Calculated properties

crystal  system  theory  remark  passivation reaction energy (negative if exothermic) exchanging atoms with Si and α-Ga (Fermi level at mid-gap of GaN) [eV]
Ga dangling bond (backed by three N) with Si in place of the Ga near the interface of Al2SiO5 on GaN(0001)  Al2SiO5/GaN interface 1, gallium-polar (0001) orientation of the GaN, 0.8 Å into the GaN  HSE  one site in one model; a hybrid's energy for a metal is a doubtful reference; not checked against measurements  -0.14